DFT results

Calculations on an O atom (neighbours Zn at 1.85 Å (which has 4 O), In at 2.11 Å (4 O), In at 2.15 Å (6 O); 2.87 Å from the defect) at an O vacancy (charge +1; the missing O was bonded to 2 In and 1 Ga; nearest metals In at 1.9 Å, In at 2.2 Å, Ga at 2.9 Å, Ga at 3.2 Å and Zn at 3.2 Å) in InGaZnO4 in a low-density amorphous state at 5.53 g/cm³ with DFT (r2SCAN) (remark: a learned potential made the glass; this form is never the stable one in HSE06) yield a local s spin magnetization inside the PAW sphere of 0.007 electrons and a p-projected spin density integrated over the atomic PAW sphere of 0.062 electrons.